First-principles data

alpha-arsenic triselenide, point defect Al_i | HSE (remark: this charge state isn't settled) | nearest-neighbour Al–Se distance, charge state +3 2.50 Å | nearest-neighbour Al–Se distance, charge state +1 2.35 Å